amorphous InGaZnO4 of low density (5.53 g/cm³), Zn atom (bonded to 4 O at 1.94 to 2.07 Å), defect-free, quenched sample 6 / DFT-r2SCAN (remark: such values missed their lab check; a learned potential made the glass) / quadrupole coupling C_Q of ⁶⁷Zn: -21.9 MHz / field-gradient asymmetry η: 0.64